Calculated properties

When the gas-phase reaction SiH3OCH(CH2N(CH3)2)(CH3) → SiHOCH(CH2N(CH3)2)(CH3) + H2 is calculated with PBE0-D3(BJ) (remark: the same calculation in ωB97M-V missed its lab check on main-group barriers), the activation enthalpy ΔH‡ at 298 K, one step is 240.9 kJ mol⁻¹ and the single-step activation entropy at 298 K and 1 bar is -5 J/(mol K).